DFT results

## cubic Be$_{3}$ZnSe$_{4}$ (space group P$\bar{4}$3m), +1.5% biaxial strain in (110), no Poisson relaxation
PET-MAD-S 1.6 (machine-learned potential) results
ΔE vs. the undeformed cell: 4.612 meV atom⁻¹
mean in-plane stress (negative in compression): 2.561 GPa

## Mg2SeTe (space group R-3m), +0.5% uniaxial strain along [1-100]
SOGGA11 results
ΔE vs. the undeformed cell: 0.139 meV atom⁻¹
σ (uniaxial, tension positive): 0.445 GPa

## monoclinic PbCdSn$_{2}$Te$_{4}$ (space group P2/m), uniaxially strained by -2.4% along [001]
BEEF-vdW results
ΔE vs. the undeformed cell: 2.577 meV atom⁻¹
σ (uniaxial, tension positive): -0.966 GPa

## monoclinic ordered InP$_{0.6}$As$_{0.2}$Sb$_{0.2}$ (space group Cm), +0.75% biaxial strain parallel to (001)
PBEsol results
ΔE vs. the undeformed cell: 0.895 meV atom⁻¹
mean in-plane stress (negative in compression): 0.690 GPa

## Ba2ZnSeO6 (space group Fm-3m), +2.4% biaxial strain in the (001) plane
PBEsol results
ΔE vs. the undeformed cell: 4.344 meV atom⁻¹
mean in-plane stress (negative in compression): 2.175 GPa

## In2GaTe2Se (space group P-3m1), +3% biaxial strain in the (11-20) plane, other dimensions held
LDA results
ΔE vs. the undeformed cell: 17.00 meV atom⁻¹
mean in-plane stress (negative in compression): 3.362 GPa

## trigonal ordered Cd$_{0.25}$Zn$_{0.75}$Se$_{0.75}$Te$_{0.25}$ (space group P3m1), [11$\bar{2}$0] axis strained by +1.5%, remaining dimensions unchanged
SevenNet-0 (machine-learned potential) results
ΔE vs. the undeformed cell: 1.152 meV atom⁻¹
σ (uniaxial, tension positive): 0.935 GPa

## tetragonal YScIn$_{2}$N$_{4}$ (space group P4/mmm), +3.6% biaxial strain in (001), no Poisson relaxation
r2SCAN results
ΔE vs. the undeformed cell: 39.51 meV atom⁻¹
mean in-plane stress (negative in compression): 12.12 GPa

## tetragonal ordered Mg$_{0.25}$Cd$_{0.25}$Zn$_{0.5}$S (space group I$\bar{4}$2m), uniaxially strained by +0.75% along [110]
r2SCAN results
ΔE vs. the undeformed cell: 0.279 meV atom⁻¹
σ (uniaxial, tension positive): 0.547 GPa

## K<sub>2</sub>RbH<sub>2</sub>F (space group I4/mmm, #139), -0.75% biaxial strain in the (001) plane
LAK results
ΔE vs. the undeformed cell: 0.650 meV atom⁻¹
mean in-plane stress (negative in compression): -0.457 GPa

## tetragonal Ga$_{4}$NP$_{2}$As (space group I$\bar{4}$2m), shear strain of +3.6% between the [110] and [001] directions
LDA results
ΔE vs. the undeformed cell: 5.709 meV atom⁻¹
tangential stress: 2.870 GPa

## Li4NCl (space group R-3m), -1% biaxial strain in the (0001) plane
PET-OMat-S (machine-learned potential) results
ΔE vs. the undeformed cell: 0.894 meV atom⁻¹
mean in-plane stress (negative in compression): -1.157 GPa